amorphous Si3N4 slab bearing 4.3 NH2 and 4.3 NH per square nanometer of surface, etch step (*N)3Si(NH2) + HCl(g) → (*N)3SiCl + NH3(g) (HCl replacing NH2), four-coordinate Si site, Si-N = 1.73/1.73/1.79/1.79 Å in the initial state, 1.73 Å bond dissociates, 1.16 nm² periodic cell | HSE06-D3(BJ)//r2SCAN+rVV10 (remark: r2SCAN+rVV10 missed its lab check on barriers; a higher saddle may lie on the way; its edge-sharing tetrahedra may be unusually reactive; one patch of a glass that a learned potential made; one site of one small amorphous model; the saddle covers only a later part of the step; the surface is metastable, as it has a lower form) | E(TS) − E(separated reactants) -0.16 eV
densified amorphous SiO2, reaction Si-O + H2 → Si-H + H-O of one molecule with one Si-O bond, at one 1.62 Å bond picked as typical, with the attacked Si bonded to 4 O, and the leaving O to 2 Si at an angle of 137° to the bond | r2SCAN on r2SCAN+rVV10 geometries (remark: barely checked against measurements; the glass is a bond-switching model; probably about 0.2 eV too low, to judge by coupled cluster on molecules) | energy of the transition state with respect to the separated reactants (free molecule and glass) 2.85 eV | activation energy relative to the molecule's lowest-energy state next to the bond 2.34 eV